Calculated properties

r2SCAN predicts that silicon carbide (SiC) (No. 186) (4H phase, strain applied normal to the (0001) plane with in-plane lattice vectors fixed) has a distance between the Si-C neighbours that the load stretches most (at 15% tensile strain) of 2.238 Å, a distance between the Si-C neighbours that the load stretches most (at 16.5% tensile strain) of 2.294 Å and a distance between the Si-C neighbours that the load stretches most (at 18% tensile strain) of 2.355 Å.